Calculated properties

[r2SCAN] ScHf4N5 in R-3m, no. 166, S interstitial (remark: with one N atom pushed out of its site, with the framework broken): interstitial sulfur binding energy = -4.80 eV
[the study of a defect (r2SCAN+rVV10, along one configuration coordinate)] ordered Mg0.25Cd0.75Te in P-43m, no. 215, substitutional Ag impurity at the Mg site: defect emission linewidth (FWHM) at T = 300 K = 0.23 eV, HR factor of the defect = 13.2
[the RPA on formation and cohesion (on r2SCAN's orbitals)] CaAg5In in I-4m2, no. 119: cohesive energy in the random-phase approximation = 2.71 eV/atom
[r2SCAN] (-212)-oriented Zr7N8 surface in P-1, no. 2 (remark: on (−212), O next to Zr, H to N and Zr): ΔE‡_diss(H2O*, r²SCAN) = 0.07 eV, r2SCAN transition-state energy for H2O dissociation = -0.833 eV
[r2SCAN] Sc5Ga2Te2 in Cmce: density ρ = 5.14 g/cm³, cohesive energy per atom = 4.36 eV/atom, DOS at E_F = 0.422 per eV per atom
[r2SCAN+rVV10] BaMg11Hg in C2/m: particle elongation (Gibbs–Wulff construction) = 1.01, equilibrium crystal shape (ECS) flatness = 1.054, percentage of total facet area from the dominant form in the equilibrium morphology = 15 %, Wulff-shape surface energy Σγ_hkl A_hkl/ΣA_hkl = 0.83 J/m², formation energy of a 5 nm nanoparticle = 0.055 eV/atom, sphericity of the equilibrium crystal shape = 0.97
[HSE06] SnSb2Te4 in R-3m, no. 166: calculated band gap = 0.2 eV
[PBEsol] chalcopyrite CdSiAs2 in I-42d, no. 122: density ρ = 5.10 g/cm³, energy above the convex hull of competing phases = -34 meV atom⁻¹; vs experiment: density = 5.12 g/cm³ (chalcopyrite, from lattice constants)
[r2SCAN+rVV10] (110)-oriented TiO2-II surface in Pbcn, no. 60: E_surf = 1.4 J/m²; vs experiment: TiO2 (rutile, P42/mnm): mean surface energy = 2.2 J/m² (calorimetry)
[r2SCAN] D03 Ta3W in Fm-3m, (210) surface: work function φ = 4.1 eV
[r2SCAN] (0001)-oriented Ti4GaC3 MAX phase surface: E_surf = 2.3 J/m²
[r2SCAN] (11-22)-oriented ordered Mn5Sn1.5Ge1.5 surface in P-62m, no. 189: E_surf = 0.8 J/m²